Computed values

rhombohedral BaIrF$_{6}$ (space group R$\bar{3}$) by r²SCAN (remark: the magnetic order is undecided) -> largest site-resolved magnetic moment 0.51 Bohr magnetons, saturation magnetization 0.10 T, energy by which FM order is favored over the best competing order 0.0 meV per magnetic atom